DFT results

Task: estimate the GGA-PBE result for PX-phase PTO (+0.75% isotropic strain within the (001) plane).
Answer: energy difference ΔE with respect to the unstrained lattice 0.395 meV/atom and average in-plane stress (tensile positive) 0.562 GPa

Q: What does LDA give for hexagonal boron nitride (+1.5% isotropic strain within the (0001) plane)?
A: The energy difference ΔE with respect to the unstrained lattice is 13.19 meV/atom and the average in-plane stress (tensile positive) is 15.47 GPa.